{"formula": "AlAu6La2", "sg": "P-3m1, no. 164", "case": "neutral H in an interstitial position (H_i), 27-atom simulation cell", "xc": "PBEsol", "density of states N(E) averaged over approximately E_F ± 0.4 eV [states/eV per atom]": 0.453}
{"formula": "CaGa4", "sg": "Fmmm", "xc": "MS-PBEl", "density of states N(E) averaged over approximately E_F ± 0.4 eV [states/eV per atom]": 0.229}
{"formula": "W2NbTa", "sg": "Fm-3m, no. 225", "xc": "r2SCAN+SOC", "density of states N(E) averaged over approximately E_F ± 0.4 eV [states/eV per atom]": 0.759}
{"formula": "B2 cobalt monosilicide", "xc": "PBEsol", "density of states N(E) averaged over approximately E_F ± 0.4 eV [states/eV per atom]": 0.687, "near-E_F spin polarization [%]": -37.22, "max. atomic spin moment m_s [μB]": 0.514}
{"formula": "InSc3N2", "sg": "P63/mmc, no. 194", "case": "P on the N site (P_N), P doping level: 25%", "xc": "AM05", "density of states N(E) averaged over approximately E_F ± 0.4 eV [states/eV per atom]": 0.376}
{"formula": "L10 RhV", "case": "W on the vanadium site (W_V), sublattice concentration 1/16", "xc": "optB88-vdW", "density of states N(E) averaged over approximately E_F ± 0.4 eV [states/eV per atom]": 1.066}
{"formula": "Au3MnTi4", "sg": "P4/mmm, no. 123", "case": "Zr on the Ti site (Zr_Ti) (13-fold site), Zr doping level: 6.25%", "xc": "r2SCAN", "density of states N(E) averaged over approximately E_F ± 0.4 eV [states/eV per atom]": 0.726, "near-E_F spin polarization [%]": 12.60, "max. atomic spin moment m_s [μB]": 0.944}
{"formula": "Bi2Te3-type indium(III) telluride", "case": "Au on the In site (Au_In), Au doping level: 7.14%", "xc": "rev-vdW-DF2", "density of states N(E) averaged over approximately E_F ± 0.4 eV [states/eV per atom]": 0.410}
{"formula": "Zn2AuY3", "sg": "P-3m1, no. 164", "case": "Cd on the Au site (Cd_Au), sublattice concentration 1/6", "xc": "r2SCAN+rVV10", "density of states N(E) averaged over approximately E_F ± 0.4 eV [states/eV per atom]": 0.673}
{"formula": "Zn4Ni3Pt", "sg": "Pmmm, no. 47", "case": "neutral H in an interstitial position (H_i), 32-atom simulation cell", "xc": "TM", "density of states N(E) averaged over approximately E_F ± 0.4 eV [states/eV per atom]": 0.325}
{"formula": "Al3CuTi4", "sg": "P3m1, no. 156", "case": "Ga on the Al site (Ga_Al) (next to 9 Al and 3 Cu), sublattice concentration 1/12", "xc": "PBEsol", "density of states N(E) averaged over approximately E_F ± 0.4 eV [states/eV per atom]": 0.882}
{"formula": "SnAgSiGeTe4", "sg": "P2/m, no. 10", "xc": "BEEF-vdW", "density of states N(E) averaged over approximately E_F ± 0.4 eV [states/eV per atom]": 0.406}
{"formula": "Bi2NiZr4", "sg": "I4/mcm, no. 140", "xc": "PBEsol", "density of states N(E) averaged over approximately E_F ± 0.4 eV [states/eV per atom]": 1.002, "Hill shear modulus [GPa]": 42.46, "E_VRH [GPa]": 109.6, "second-order elastic constant C11 [GPa]": 140.0, "second-order elastic constant C12 [GPa]": 48.05, "second-order elastic constant C13 [GPa]": 60.43}
{"formula": "Co4IrAl5", "sg": "C2/m", "xc": "r2SCAN", "density of states N(E) averaged over approximately E_F ± 0.4 eV [states/eV per atom]": 0.441}
{"formula": "Pd6TeS5", "sg": "R32, no. 155", "xc": "LDA", "density of states N(E) averaged over approximately E_F ± 0.4 eV [states/eV per atom]": 0.583}
{"formula": "Pt7Cu", "sg": "Fm-3m", "case": "Sn substituting for Pt (next to 2 Cu and 10 Pt), 1 in 28", "xc": "HSE06", "density of states N(E) averaged over approximately E_F ± 0.4 eV [states/eV per atom]": 0.741}
{"formula": "VCr4Al", "sg": "F-43m", "xc": "HSE06", "density of states N(E) averaged over approximately E_F ± 0.4 eV [states/eV per atom]": 0.339}
{"formula": "La2Co3RuGe4", "sg": "P-4m2", "case": "neutral Ge vacancy (next to 2 Co and 2 Ru), 30-atom cell", "xc": "PBEsol", "density of states N(E) averaged over approximately E_F ± 0.4 eV [states/eV per atom]": 0.768, "near-E_F spin polarization [%]": 7.72, "max. atomic spin moment m_s [μB]": 0.410}
{"formula": "Zr2Ti2PdAu", "sg": "I-4m2", "xc": "r2SCAN", "density of states N(E) averaged over approximately E_F ± 0.4 eV [states/eV per atom]": 0.688, "Hill shear modulus [GPa]": 38.92, "E_VRH [GPa]": 106.5, "E_mix (ref. Zr4PdAu and Ti4PdAu, both P4/mmm) [meV per atom]": 39.49, "ν (Hill average)": 0.368, "longitudinal sound speed in the polycrystalline material [km s⁻¹]": 4.642}
{"formula": "Rb2KNiF6", "sg": "Fm-3m", "xc": "PBEsol", "density of states N(E) averaged over approximately E_F ± 0.4 eV [states/eV per atom]": 0.282, "near-E_F spin polarization [%]": 96.53, "max. atomic spin moment m_s [μB]": 0.789}
{"formula": "In2Au4Sb", "sg": "P21/m, no. 11", "case": "neutral Au vacancy defect (Vac_Au) (10-fold site), 28-atom simulation cell", "xc": "r2SCAN", "density of states N(E) averaged over approximately E_F ± 0.4 eV [states/eV per atom]": 0.385}
{"formula": "In7Pd2Ca", "sg": "I4/mmm, no. 139", "case": "neutral In vacancy defect (Vac_In) (5-fold site), 30-atom simulation cell", "xc": "MS-B86bl", "density of states N(E) averaged over approximately E_F ± 0.4 eV [states/eV per atom]": 0.403}
{"formula": "Zr2RuGa3", "sg": "P63/mmc", "xc": "r2SCAN+SOC", "density of states N(E) averaged over approximately E_F ± 0.4 eV [states/eV per atom]": 0.654}
{"formula": "Ga3NiLa4", "sg": "Pmm2, no. 25", "case": "neutral La antisite on the Ni site (La_Ni), 32-atom simulation cell", "xc": "HSE06", "density of states N(E) averaged over approximately E_F ± 0.4 eV [states/eV per atom]": 0.681}